| compound | functional | result |
|---|---|---|
| a (11-24) grain boundary in Ru, second form | PET-MAD (a learned potential) | grain boundary energy per unit area 1.80 J/m^2; GB excess volume 0.227 angstrom |
| Σ = 5 (310) grain boundary in pure molybdenum | PET-MAD (a learned potential) | grain boundary energy per unit area 1.64 J/m^2; GB excess volume 0.210 angstrom |
| Cu Σ3(112) grain boundary | PET-MAD (a learned potential, grain ang: 22, relaxed ang: 16) | grain boundary energy per unit area 0.647 J/m^2; GB excess volume 0.0928 angstrom |
| Ir Σ17(410) grain boundary | PET-MAD (a learned potential) | grain boundary energy per unit area 1.75 J/m^2; GB excess volume 0.378 angstrom |
| Σ = 5 (310) CSL boundary of Co in its second atomic arrangement | r2SCAN | grain boundary energy per unit area 1.70 J/m^2; GB excess volume 0.0483 angstrom; GB resistance-area product (RA) 0.536 fΩ m² |
| Σ = 11 (332) boundary in rhodium | PET-MAD (a learned potential) | grain boundary energy per unit area 1.08 J/m^2; GB excess volume 0.223 angstrom |